Simulation summary

LDA run on Cs4ZnCl6 (Im-3m), at 1.5 GPa finished: calculated Eg (direct) = 3.832 eV
r2SCAN run on K3ScF2Cl4 (I4/mmm) finished: calculated Eg (direct) = 5.010 eV
optB88-vdW run on NaLuSe2 (R-3m, rhombohedral) finished: calculated Eg (direct) = 2.927 eV
HSEsol run on LiSi2N3 (Cmc2_1, orthorhombic) finished: calculated Eg (direct) = 6.958 eV
PBE+D3(BJ) run on CuP2SbSe6 (P-31c, trigonal), +1.6% biaxial (11-20) strain at constant perpendicular cell length finished: calculated Eg (direct) = 0.668 eV
PBEsol run on GeSi2O6 (C2), +3% shear strain between [010] and [100] finished: calculated Eg (direct) = 4.801 eV
B3LYP run on TaNb3As2Sb2 (Cm, monoclinic) finished: calculated Eg (direct) = 0.589 eV
PBE run on hexagonal yttrium orthoaluminate (P6_3/mmc, hexagonal), -1.6% axial strain in the [1-100] direction finished: calculated Eg (direct) = 4.106 eV
r2SCAN+rVV10 run on AgBiOCl2 (Cmcm, orthorhombic) finished: calculated Eg (direct) = 1.480 eV
LDA+SOC run on Ga2PAs (Pmn2_1, orthorhombic), (001) biaxial strain, ε = -1% finished: calculated Eg (direct) = 0.914 eV; vs experimental value: GaP0.5As0.5 (alloy, F-43m): smallest direct gap 2.04 eV (polycrystal, 1e+17 carriers per cm³, 300 K, electroreflectance)
GW (G0W0 from PBE) run on FeMg3S8 (R-3, rhombohedral), (11-20) biaxial strain, ε = -4.5% finished: calculated Eg (direct) = 1.265 eV
PBEsol run on SnSi6C7 (R3m, rhombohedral), -1.2% axial strain in the [0001] direction finished: calculated Eg (direct) = 2.071 eV
rev-vdW-DF2 run on Li4NCl (P-6m2) finished: calculated Eg (direct) = 1.008 eV
MS2 run on LiAgBrI (R3m, rhombohedral) finished: calculated Eg (direct) = 2.459 eV
r2SCAN+rVV10 run on GeSb2Se2Te2, sheet finished: calculated Eg (direct) = 0.690 eV
HSE06@PBE run on Rb2O6IBr (Cm, monoclinic) finished: calculated Eg (direct) = 4.070 eV